gas-phase dissociative electron attachment e⁻ + GeMeF3 → GeMeF2⁻ + F / CCSD(T)//ωB97X-D3(BJ) (remark: not checked against measurements) / thermochemical threshold E_th(0 K) 3.14 eV
gaseous MnH(CO)2, name: dicarbonylhydridomanganese / CCSD(T)//ωB97X-D3(BJ) (remark: not checked against measurements; a ground state's spin is unsure) / vertical ionization energy 6.90 eV / adiabatic IE 6.45 eV / vertical electron affinity 0.83 eV / adiabatic electron affinity E_ea 1.40 eV
amorphous In-Ga-O with In:Ga = 1:2, Ga atom (bonded to 4 O; 3.26 Å from the defect) at an O vacancy holding one H (charge -1; as H on metal; the missing O was bonded to 4 In; nearest metals In at 2.0 Å, In at 2.1 Å, In at 2.2 Å, In at 2.8 Å and Ga at 3.3 Å) / DFT (r2SCAN) (remark: not checked against measurements; a learned potential made the glass; metals trap two of the electrons, and in HSE06 such forms are almost never as stable as charge +1; without the cell's charged background, about 0.2 eV higher per unit of positive charge; with the core hole its sign may differ) / initial-state Ga 1s core-level binding energy shift relative to the Ga average in the defect-free film 0.09 eV / initial-state contribution to the Ga 1s binding energy shift, referenced to the same atom with no defect present -0.07 eV
amorphous In-Ga-O with In:Ga = 1:1, O atom (bonded to 3 In and 1 Ga at 1.86 to 2.31 Å), quenched structure 2, no defects / DFT (r2SCAN) (remark: such values missed their lab check; a learned potential made the glass) / nuclear quadrupole coupling constant C_Q of ¹⁷O -1.76 MHz / quadrupolar asymmetry parameter η_Q 0.50
Nb-substituted In2O3 (Ia-3, 6.25% of the In sublattice, dopant concentration 1.9×10²¹ cm⁻³), periodic array of neutral dopants, site beside 6 O, at the undoped r2SCAN lattice, a competing form, moved to the site beside 6 O, site symmetry -3 / DFT (r2SCAN) (remark: not checked against measurements) / energy relative to the preferred form with site symmetry 2 0.06 eV / mean nearest-neighbour distance of niobium 2.077 Å / Nb off-centering distance 0.00 Å / supercell magnetic moment per dopant atom 1.01 Bohr magnetons
the reaction Rh(acac)(CO)2(g) + 1/2 [AlCl3]2(g) + 2 H2(g) → RhAl(s) + CH3CCC(CH3)O(g) + 2 CO(g) + 3 HCl(g) + H2O(g), acac: acetylacetonate / CCSD(T) with measured sublimation enthalpies and rev-vdW-DF2's formation energy of the solid / enthalpy change of the reaction at 298 K 3.83 eV
hafnon (HfSiO4), O vacancy complexed with the O vacancy, charge 0, atom: Hf with 6 O at 2.10 to 2.30 Å, 2.2 Å from the defect / DFT (r2SCAN) (remark: the vacancy's electrons may be shared out unevenly) / Hf Bader charge q (ground state) 2.46 e / Δq_Bader(Hf) relative to the pristine bulk -0.28 e
gas-phase dissociation InF3(py)⁺ (in loosely held pieces) → InF2(py) + F⁺, py: pyridine / ωB97M-V//ωB97X-D3(BJ) (remark: not checked against measurements) / dissociation energy D_0 11.84 eV
intermediate in the aqueous cleavage of the Ge-Si bond of GeH3-SiH3 (a cluster model of SiGe) by water, 3 further explicit waters, in pure water, direct path with no adduct; at this point: with the bond broken and a new group on the center / ωB97M-V/SMD//B3LYP-D4 / IAO-derived charge of the germanium center 0.83 e / IAO charge on the leaving Si -0.28 e / Ge–O Wiberg index for the newly created bond 0.60
bond-switching model of amorphous SiO2 at normal density, reaction Si-O + H2O → Si-OH + H-O of one molecule with one Si-O bond, site selected for a low-lying product state, Si–O distance 1.64 Å, first shell of 4 O for the attacked Si and 2 Si for the leaving O, Si–O–Si = 143° / r²SCAN on r²SCAN+rVV10 geometries (remark: barely checked against measurements; the glass is a bond-switching model; probably about 0.2 eV too low, to judge by coupled cluster on molecules) / ΔE‡ (relative to the separated gas molecule and glass) 0.88 eV / activation energy relative to the molecule's lowest-energy state next to the bond 1.03 eV
F-43m phase of InP with C-for-P substitution at 6.25% of the P positions (doping level 1.2×10²¹ cm⁻³), regular array of uncharged dopant atoms, r2SCAN+rVV10-optimized cell of the undoped host, spin-orbit effects omitted / LAK on r²SCAN geometries (remark: not checked against measurements) / rigid-band E_V − E_F of the undoped host at the same hole density 0.258 eV / N(E_F) of the undoped host with rigid bands at the same hole concentration 7.5e+21 per eV per cm³
gaseous BCl2(NHtBu)⁻, doublet, anion of: (tert-butylamino)dichloroborane / ωB97X-D3(BJ) (remark: the ion is at best metastable) / zero-point energy E_ZP 3.910 eV